Computed values

[ωB97M-V/SMD//B3LYP-D4] aqueous cleavage of the Ge-F bond of [GeF5-F]²⁻ by water, 3 further explicit waters, in pure water, dissociative path (remark: this method missed its lab check; continuum solvation is poor at so high a charge): complexation free energy at 25 °C (reactant complex minus separated reactants) = 7.0 kJ/mol, Gibbs energy of the first transition state relative to the separated reactants (Ge-F breaks, 25 °C) = 93.8 kJ/mol, intermediate-state free energy ΔG measured from the separate reactants at 25 °C (bond ruptured, nothing bound in its place) = 90.4 kJ/mol, relative Gibbs energy of the post-reaction complex (25 °C, separated reactants as zero) = 33.1 kJ/mol
[LC-ωPBE-D3(BJ)/SMD//B3LYP-D4] NH3-assisted In-P hydrolysis step in aqueous etching of InP (modeled by the In(OH)2(H2O)-PH2 cluster), hydrolytic pathway, 1 M etchant, 3 added explicit waters (remark: this method missed its lab check; includes the metal's uptake of water; the metal may hold too few waters): complexation free energy at 25 °C (reactant complex minus separated reactants) = -12.5 kJ/mol, G(TS1) − G(separated reactants) for H transfer at 25 °C = 71.1 kJ/mol, free energy of the intermediate with respect to the isolated reactants at 25 °C (bond unbroken, no new group on the metal center except water) = 21.6 kJ/mol, relative Gibbs energy of the post-reaction complex (25 °C, separated reactants as zero) = 15.5 kJ/mol
[LC-ωPBE-D3(BJ)/SMD//B3LYP-D4] aqueous cleavage of the Si-O bond of Si(OH)2-O in the ring Si(OH)2O(SiH2O)4 (a cluster model of SiO2) by H3PO4, with 3 extra explicit water molecules and 1 M etchant, via an associative route (remark: this method missed its lab check): complexation free energy at 25 °C (reactant complex minus separated reactants) = 4.2 kJ/mol, free energy of intermediate 1 (adduct) at 25 °C with respect to the separated reactants = 48.3 kJ/mol, TS2 free energy referenced to the free reactants (H-transfer step, T = 25 °C) = 59.7 kJ/mol, relative Gibbs energy of the adduct INT2 (25 °C, separated reactants as zero) = 57.9 kJ/mol, Gibbs free energy of TS3 (Si-O bond cleavage) relative to the separated reactants at 25 °C = 63.3 kJ/mol, relative Gibbs energy of the post-reaction complex (25 °C, separated reactants as zero) = 16.3 kJ/mol
[PBE0-D3(BJ)/SMD//B3LYP-D4] aqueous cleavage of the Ga-O bond of Ga(OH)2(H2O)-OZn(OH)(H2O)2 (a cluster model of an oxide of In, Ga, Zn or Sn, such as IGZO or ITO) by water, hydrolytic cleavage in neat water with 3 additional explicit waters (remark: this method missed its lab check; includes the metal's uptake of water; the metal may hold too few waters; forms with a further bridge, which can be much lower, were left out): complexation free energy at 25 °C (reactant complex minus separated reactants) = -11.2 kJ/mol, G(TS) − ΣG(isolated reactants) for Ga–O bond cleavage at 25 °C = 39.4 kJ/mol, relative Gibbs energy of the post-reaction complex (25 °C, separated reactants as zero) = -8.7 kJ/mol
[ωB97M-V/C-PCM//B3LYP-D4] GeH2(GeH3)-GeH3 + NH3 reaction in water (Ge-Ge cleavage, Ge cluster model), extra explicit H2O: 3, etchant: 1 mol/L, pathway: direct, no adduct (remark: this method missed its lab check): complexation free energy at 25 °C (reactant complex minus separated reactants) = 42.2 kJ/mol, Gibbs energy of the first intermediate relative to the separated reactants (with the bond broken and a new group on the center, 25 °C) = 147.7 kJ/mol, Gibbs free energy of the second intermediate (bond cleaved, new group on the central atom) relative to the separated reactants at 25 °C = 141.1 kJ/mol, G(TS3, H transfer) − G(isolated reactants) at 25 °C = 159.5 kJ/mol, relative Gibbs energy of the post-reaction complex (25 °C, separated reactants as zero) = 64.4 kJ/mol
[PBE0-D3(BJ)/SMD//B3LYP-D4] aqueous cleavage of the B-O bond of [B(OH)F2-OSiH3]⁻ (a cluster model of borosilicate glass) by F⁻, dissociative mechanism, 3 additional explicit waters, etchant concentration 1 mol/L (remark: this method missed its lab check; continuum solvation is poor at so high a charge): complexation free energy at 25 °C (reactant complex minus separated reactants) = 39.6 kJ/mol, intermediate-state free energy ΔG measured from the separate reactants at 25 °C (bond ruptured, nothing bound in its place) = 121.2 kJ/mol, relative Gibbs energy of the post-reaction complex (25 °C, separated reactants as zero) = 39.8 kJ/mol
[DLPNO-CCSD(T)/CBS//B3LYP-D4 plus ωB97M-V/SMD solvation] aqueous cleavage of the Si-Si bond of SiH2(OH)-SiH2PH2 (a cluster model of phosphorus-doped silicon) by OH⁻, with 3 extra explicit water molecules and 1 M etchant, via an associative route (remark: this method missed its lab check): complexation free energy at 25 °C (reactant complex minus separated reactants) = -16.8 kJ/mol, G_rel of the 1st TS (Si–O formation with 2-fold H transfer, 25 °C, separated reactants as reference) = 43.8 kJ/mol, free energy of intermediate 1 (adduct) at 25 °C with respect to the separated reactants = 18.3 kJ/mol, Gibbs free energy of the second intermediate (bond cleaved, new group on the central atom) relative to the separated reactants at 25 °C = -9.3 kJ/mol, G(TS3, H transfer) − G(isolated reactants) at 25 °C = 1.3 kJ/mol, relative Gibbs energy of the post-reaction complex (25 °C, separated reactants as zero) = -101.8 kJ/mol
[ωB97M-V/C-PCM//B3LYP-D4] Ge–H bond cleavage in GeF3-H by HF2⁻ in aqueous solution, with 3 extra explicit water molecules and 1 M etchant, via an associative route (remark: this method missed its lab check): complexation free energy at 25 °C (reactant complex minus separated reactants) = 38.6 kJ/mol, free energy of intermediate 1 (adduct) at 25 °C with respect to the separated reactants = -27.7 kJ/mol, Gibbs free energy of TS2 (Ge–F bond formation with H transfer) relative to the separated reactants at 25 °C = -21.6 kJ/mol, relative Gibbs energy of the adduct INT2 (25 °C, separated reactants as zero) = -23.6 kJ/mol, Gibbs energy of the third transition state relative to the separated reactants (Ge-H breaks and H transfer, 25 °C) = 24.2 kJ/mol, relative Gibbs energy of the post-reaction complex (25 °C, separated reactants as zero) = -90.4 kJ/mol
[PBE0-D3(BJ)/SMD//B3LYP-D4] hydrolysis of the Si–O bond in the SiO2 cluster model SiF3-OSi(OH)2F by H2O in aqueous solution, associative pathway in pure water, 3 extra explicit H2O (remark: this method missed its lab check): complexation free energy at 25 °C (reactant complex minus separated reactants) = 5.9 kJ/mol, G(TS1) − G(separated reactants) for Si–O formation at 25 °C = 14.9 kJ/mol, free energy of intermediate 1 (adduct) at 25 °C with respect to the separated reactants = -3.2 kJ/mol, TS2 free energy referenced to the free reactants (H-transfer step, T = 25 °C) = -0.1 kJ/mol, relative Gibbs energy of the adduct INT2 (25 °C, separated reactants as zero) = -2.2 kJ/mol, free energy of adduct intermediate IM3 with respect to the isolated reactants at 25 °C = 20.0 kJ/mol
[ωB97M-V/C-PCM//B3LYP-D4] aqueous Si(OH)3-CH(SiH3)2 + HF reaction (Si-C cleavage, SiC or SiCO cluster model), with 3 extra explicit water molecules and 1 M etchant, via an associative route (remark: this method missed its lab check): complexation free energy at 25 °C (reactant complex minus separated reactants) = 18.1 kJ/mol, G(TS1) − G(separated reactants) for Si–F formation at 25 °C = 68.4 kJ/mol, ΔG(INT) vs. separated reactants (adduct, 25 °C) = 62.4 kJ/mol, second transition-state free energy at 25 °C for silicon–carbon bond cleavage with 2 hydrogen transfers, referenced to infinitely separated reactants = 145.3 kJ/mol, relative Gibbs energy of the post-reaction complex (25 °C, separated reactants as zero) = -76.3 kJ/mol
[LC-ωPBE-D3(BJ)/SMD//B3LYP-D4] Si-Ge bond breaking by HCl(aq) in SiGe modeled as a Si(GeH3)(OH)2-GeH3 cluster, with 3 extra waters treated explicitly, 1 mol L⁻¹ preassembled etchant, direct pathway involving no adduct (remark: this method missed its lab check): complexation free energy at 25 °C (reactant complex minus separated reactants) = 13.8 kJ/mol, free energy of TS1 (forming Si-Cl, breaking Si-Ge) relative to isolated reactants at 25 °C = 110.2 kJ/mol, ΔG(separated reactants → intermediate) at 25 °C, with the bond cleaved and a new substituent on the central atom = 90.8 kJ/mol, relative Gibbs energy of TS2 (2 H transfers, 25 °C, separated reactants = 0) = 89.6 kJ/mol, relative Gibbs energy of the post-reaction complex (25 °C, separated reactants as zero) = -54.9 kJ/mol
[ωB97M-V/C-PCM//B3LYP-D4] aqueous cleavage of the Si-N bond of Si(OH)2-NH in the ring Si(OH)2NH(SiH2NH) (a cluster model of silicon nitride) by water, associative pathway in pure water, 3 extra explicit H2O (remark: this method missed its lab check): complexation free energy at 25 °C (reactant complex minus separated reactants) = 14.5 kJ/mol, G(TS1) − G(separated reactants) for Si–O formation at 25 °C = 46.3 kJ/mol, ΔG(INT) vs. separated reactants (adduct, 25 °C) = 41.0 kJ/mol, relative Gibbs energy of the post-reaction complex (25 °C, separated reactants as zero) = -93.7 kJ/mol
[ωB97M-V/SMD//B3LYP-D4] wet-etch step in which aqueous HF2⁻ breaks the Si-O bond of the SiO2 cluster model Si(OSiH3)2(OH)-OH, with 3 extra explicit water molecules and 1 M etchant, via an associative route (remark: this method missed its lab check): complexation free energy at 25 °C (reactant complex minus separated reactants) = 11.2 kJ/mol, G(TS1) − G(separated reactants) for Si–F formation at 25 °C = 49.2 kJ/mol, free energy of intermediate 1 (adduct) at 25 °C with respect to the separated reactants = 29.5 kJ/mol, relative Gibbs energy of TS2 (2 H transfers, 25 °C, separated reactants = 0) = 42.7 kJ/mol, relative Gibbs energy of the adduct INT2 (25 °C, separated reactants as zero) = 31.2 kJ/mol, relative Gibbs energy of the post-reaction complex (25 °C, separated reactants as zero) = 11.9 kJ/mol
[ωB97M-V/SMD//B3LYP-D4] wet-etch step in which aqueous HF2⁻ breaks the Ge-O bond of the GeO2 cluster model Ge(OH)3-OGe(OH)3, with 3 extra explicit water molecules and 1 M etchant, via an associative route (remark: this method missed its lab check): complexation free energy at 25 °C (reactant complex minus separated reactants) = -2.8 kJ/mol, G(TS1) − G(separated reactants) for Ge–F formation at 25 °C = 12.6 kJ/mol, free energy of intermediate 1 (adduct) at 25 °C with respect to the separated reactants = 6.9 kJ/mol, TS2 free energy referenced to the free reactants (H-transfer step, T = 25 °C) = 11.0 kJ/mol, relative Gibbs energy of the adduct INT2 (25 °C, separated reactants as zero) = 10.5 kJ/mol, Gibbs free energy of TS3 (Ge-O bond cleavage) relative to the separated reactants at 25 °C = 18.9 kJ/mol
[LC-ωPBE-D3(BJ)/SMD//B3LYP-D4] aqueous-phase Si–N bond scission by HF + H3O⁺ in the SiCN model cluster Si(CH2SiH3)(OH)2-NHSiH3, associative reaction path, 1 M etchant as a preformed complex, 3 added explicit waters (remark: this method missed its lab check): complexation free energy at 25 °C (reactant complex minus separated reactants) = 17.9 kJ/mol, G(TS1) − G(separated reactants) for Si–F formation at 25 °C = 27.0 kJ/mol, ΔG(INT) vs. separated reactants (adduct, 25 °C) = -8.3 kJ/mol, ΔG of TS2 vs. separated reactants (Si–N cleavage, 25 °C) = 3.1 kJ/mol, relative Gibbs energy of the post-reaction complex (25 °C, separated reactants as zero) = -63.7 kJ/mol
[ωB97M-V/SMD//B3LYP-D4] HF2⁻-induced splitting of the Si–Si linkage in Si(SiH3)(OH)2-SiH3 (a molecular model of silicon) in water with NH4⁺ present, associative reaction path, 1 M etchant as a preformed complex, 3 added explicit waters (remark: this method missed its lab check): complexation free energy at 25 °C (reactant complex minus separated reactants) = 12.3 kJ/mol, G(TS1) − G(separated reactants) for Si–F formation at 25 °C = 51.4 kJ/mol, ΔG(INT) vs. separated reactants (adduct, 25 °C) = 34.5 kJ/mol, ΔG(TS2) vs. separated reactants (Si-Si breaks, H transfer, 25 °C) = 53.9 kJ/mol, relative Gibbs energy of the post-reaction complex (25 °C, separated reactants as zero) = -110.2 kJ/mol
[ωB97M-V/C-PCM//B3LYP-D4] aqueous-phase Si–N bond cleavage by H2O, aided by F⁻, in the SiN_x model cluster Si(OH)3-NHSiH3, extra explicit H2O: 3, etchant: 1 mol/L, pathway: direct, no adduct (remark: this method missed its lab check): complexation free energy at 25 °C (reactant complex minus separated reactants) = 4.9 kJ/mol, activation free energy with respect to the isolated reactants at 25 °C (Si–N scission with Si–O formation and H transfer) = 76.5 kJ/mol, relative Gibbs energy of the post-reaction complex (25 °C, separated reactants as zero) = -19.5 kJ/mol
[ωB97M-V/SMD//B3LYP-D4] the aqueous cleavage of the W-O bond of WO2(OH)-OWO2OH (a cluster model of WO3) by OH⁻, 4 further explicit waters, etchant at 1 mol/L, hydrolysis (remark: this method missed its lab check; includes the metal's uptake of water; the metal may hold too few waters; forms with a further bridge, which can be much lower, were left out): complexation free energy at 25 °C (reactant complex minus separated reactants) = -127.4 kJ/mol, G(TS) − ΣG(isolated reactants) for W–O bond cleavage at 25 °C = -72.4 kJ/mol, relative Gibbs energy of the post-reaction complex (25 °C, separated reactants as zero) = -80.6 kJ/mol
[ωB97M-V/SMD//B3LYP-D4] the aqueous cleavage of the Mo-O bond of MoO2(OH)-OMoO2OH (a cluster model of MoO3) by HBr, 3 further explicit waters, etchant at 1 mol/L, its parts already together, a path on which the metal first binds the new group (remark: this method missed its lab check; includes the metal's uptake of water; the metal may hold too few waters; forms with a further bridge, which can be much lower, were left out): complexation free energy at 25 °C (reactant complex minus separated reactants) = 6.8 kJ/mol, G(TS1) − G(separated reactants) for Mo–Br formation at 25 °C = 26.6 kJ/mol, ΔG(separated reactants → intermediate) at 25 °C, with the bond still intact and a new ligand other than water on the metal = 21.3 kJ/mol, relative Gibbs energy of the post-reaction complex (25 °C, separated reactants as zero) = 37.4 kJ/mol
[r²SCAN-D4/SMD//B3LYP-D4] aqueous cleavage of the B-O bond of [B(OH)F2-OSiH3]⁻ (a cluster model of borosilicate glass) by HF with H3O⁺, 3 further explicit waters, etchant at 1 mol/L, its parts already together, dissociative path (remark: this method missed its lab check): complexation free energy at 25 °C (reactant complex minus separated reactants) = -10.3 kJ/mol, Gibbs energy of the first transition state relative to the separated reactants (B-O breaks and 2 H transfers, 25 °C) = 37.2 kJ/mol, intermediate-state free energy ΔG measured from the separate reactants at 25 °C (bond ruptured, nothing bound in its place) = 32.2 kJ/mol, relative Gibbs energy of the post-reaction complex (25 °C, separated reactants as zero) = -19.4 kJ/mol
[r²SCAN-D4/SMD//B3LYP-D4] aqueous cleavage of the Si-O bond of Si(OSi(OH)3)2(OH)-OSi(OH)3 (a cluster model of SiO2) by HF, with 3 extra explicit water molecules and 1 M etchant, via an associative route (remark: this method missed its lab check): complexation free energy at 25 °C (reactant complex minus separated reactants) = 5.6 kJ/mol, Gibbs free energy of the first transition state (Si-F bond formation and H transfer) relative to the separated reactants at 25 °C = 53.1 kJ/mol, ΔG(INT) vs. separated reactants (adduct, 25 °C) = 46.3 kJ/mol, relative Gibbs energy of the post-reaction complex (25 °C, separated reactants as zero) = 0.9 kJ/mol
[ωB97M-V/C-PCM//B3LYP-D4] the aqueous cleavage of the Ge-O bond of Ge(OH)3-OGe(OH)3 (a cluster model of GeO2) by HF2⁻ with NH4⁺, 3 further explicit waters, etchant at 1 mol/L, its parts already together, associative path (remark: this method missed its lab check): complexation free energy at 25 °C (reactant complex minus separated reactants) = 21.0 kJ/mol, G(TS1) − G(separated reactants) for Ge–F formation at 25 °C = 14.8 kJ/mol, free energy of intermediate 1 (adduct) at 25 °C with respect to the separated reactants = -4.1 kJ/mol, relative Gibbs energy of the adduct INT2 (25 °C, separated reactants as zero) = 0.6 kJ/mol, Gibbs free energy of TS3 (Ge-O bond cleavage) relative to the separated reactants at 25 °C = 13.1 kJ/mol, relative Gibbs energy of the post-reaction complex (25 °C, separated reactants as zero) = 16.9 kJ/mol
[PBE0-D3(BJ)/SMD//B3LYP-D4] Si-H bond breaking by aqueous NH2O⁻ etchant on silicon (Si(SiH3)3-H cluster model), with 3 extra explicit water molecules and 1 M etchant, via an associative route (remark: this method missed its lab check): complexation free energy at 25 °C (reactant complex minus separated reactants) = 31.9 kJ/mol, G(TS1) − G(separated reactants) for Si–O formation at 25 °C = 35.4 kJ/mol, ΔG(INT) vs. separated reactants (adduct, 25 °C) = 16.5 kJ/mol, ΔG‡ of TS2 (Si–H scission with H transfer, 25 °C) measured from the separated reactants = 79.5 kJ/mol, relative Gibbs energy of the post-reaction complex (25 °C, separated reactants as zero) = -16.6 kJ/mol
[ωB97M-V/C-PCM//B3LYP-D4] aqueous cleavage of the Si-B bond of SiH2(OH)-BH3⁻ (a cluster model of boron-doped silicon) by HF2⁻, extra explicit H2O: 3, etchant: 1 mol/L, pathway: direct, no adduct (remark: this method missed its lab check; continuum solvation is poor at so high a charge): complexation free energy at 25 °C (reactant complex minus separated reactants) = 27.4 kJ/mol, G(TS1) − G(separated reactants) for H transfer at 25 °C = 122.9 kJ/mol, intermediate Gibbs free energy w.r.t. reactants at infinite separation (unbroken bond, 25 °C) = 59.1 kJ/mol, Gibbs energy of the second transition state relative to the separated reactants (Si-F forms and Si-B breaks, 25 °C) = 63.1 kJ/mol, relative Gibbs energy of the post-reaction complex (25 °C, separated reactants as zero) = -93.0 kJ/mol